Simulation summary

Compound & Case & Theory & Remark & Result \\
\hline
amorphous C53Si25H16N6 at 2.309 g/cm³ & - & r²SCAN+rVV10 & a learned potential made the glass & elastic modulus (E) 180.801 GPa; mean coordination number 3.485; average distance between bonded atoms 1.743 Å; formation energy 0.206 eV per atom; pressure (p) -1.745 GPa \\
amorphous InGaZnO4 & - & r²SCAN+rVV10 & a learned potential made the glass & harmonic vibrational heat capacity per unit mass at 500 K 0.503 J g⁻¹ K⁻¹; harmonic vibrational heat capacity per unit mass at 600 K 0.518 J g⁻¹ K⁻¹ \\
amorphous germanium-tellurium-selenium (35 at.% Ge, 50 at.% Te and 15 at.% Se) & - & r²SCAN+rVV10 & a learned potential made the glass & density 5.20 g/cc \\
a-(Sn0.78Ge0.22)O2 & - & r²SCAN+rVV10 & a learned potential made the glass & mean Born effective charge of germanium 3.68 e; mean Born effective charge of oxygen -2.02 e; mean Born effective charge of tin 4.14 e \\
amorphous germanium-antimony-tellurium-selenium (28 at.% Ge, 19 at.% Sb, 28 at.% Te and 25 at.% Se) & - & r²SCAN+rVV10 & a learned potential made the glass; its conductivities tend to be high & Cahill–Pohl κ_min at 300 K 0.29 W/(m·K); high-temperature k_min from the Cahill model 0.29 W/(m·K); v_L 2.46 km/s; transverse sound velocity v_t 1.35 km/s \\
a-Zr-Hf-La-O (cation ratio Zr:Hf:La = 36:35:29) & - & r²SCAN+rVV10 & a learned potential made the glass; this method failed its lab check; its conductivities tend to be low & diffuson thermal conductivity (Allen-Feldman) at 300 K 0.809 W/(m·K); 300 K thermal diffusivity 0.346 mm²/s \\
Si0.74N0.06H0.2 glass (density 2.265 g/cm³) & - & r²SCAN+rVV10 & a learned potential made the glass & harmonic vibrational heat capacity per unit mass at 100 K 0.300 J g⁻¹ K⁻¹; harmonic vibrational heat capacity per unit mass at 150 K 0.471 J g⁻¹ K⁻¹; harmonic vibrational heat capacity per unit mass at 200 K 0.609 J g⁻¹ K⁻¹; harmonic vibrational heat capacity per unit mass at 250 K 0.713 J g⁻¹ K⁻¹; harmonic vibrational heat capacity per unit mass at 300 K 0.789 J g⁻¹ K⁻¹; harmonic vibrational heat capacity per unit mass at 400 K 0.888 J g⁻¹ K⁻¹ \\
amorphous Al64Si24Zr12 oxide & - & r²SCAN with HSE06's shift & a learned potential made the glass & calculated Tauc bandgap E_g 5.698 eV; RI at 633 nm 1.683 \\
amorphous Hf67Al22Ti11 oxide & - & r²SCAN+rVV10 & a learned potential made the glass & harmonic vibrational heat capacity per unit mass at 100 K 0.127 J g⁻¹ K⁻¹; harmonic vibrational heat capacity per unit mass at 150 K 0.196 J g⁻¹ K⁻¹; harmonic vibrational heat capacity per unit mass at 200 K 0.252 J g⁻¹ K⁻¹; harmonic vibrational heat capacity per unit mass at 250 K 0.295 J g⁻¹ K⁻¹; harmonic vibrational heat capacity per unit mass at 300 K 0.327 J g⁻¹ K⁻¹; harmonic vibrational heat capacity per unit mass at 400 K 0.370 J g⁻¹ K⁻¹ \\
amorphous W68Ti17Al15 & - & r2SCAN & a learned potential made the glass & density 13.986 g/cc; mean coordination number 12.637; average distance between bonded atoms 2.861 Å; formation energy 0.215 eV per atom \\
amorphous germanium-tellurium-selenium (15 at.% Ge, 50 at.% Te and 35 at.% Se) & - & r²SCAN+rVV10 & a learned potential made the glass & density 5.01 g/cc \\
amorphous Hf2Si2O5N2 & Mo on Hf's site, mean over sites & HSE06 & this method missed its lab check in oxides; a learned potential made the glass & vertical charge transition level above the VBM, charge +2 to +1 2.18 eV; unrelaxed charge transition level, energy below E_CBM, +2 → +1 in the +2 geometry 2.21 eV; vertical charge transition level above the VBM, charge +1 to 0 2.95 eV; unrelaxed charge transition level, energy below E_CBM, +1 → 0 in the +1 geometry 1.43 eV; vertical charge transition level above the VBM, charge 0 to +1 0.77 eV; unrelaxed charge transition level, energy below E_CBM, 0 → +1 in the 0 geometry 3.62 eV \\